Task: estimate the DFT (PBEsol) result for orthorhombic Mo₅NbTi(010) surface (space group Fmm2, orthorhombic) (11.2 Å thick film).
Answer: density of states N(E) averaged over approximately EF ± 0.2 eV 0.921 states/eV per atom